Calculations on a Cl interstitial in rhombohedral Sb2Te3 [R-3m] with DFT-HSE06 (remark: this charge state isn't settled) yield a distance from the Cl atom to its nearest neighbour, Te (charge -1) of 3.09 Å.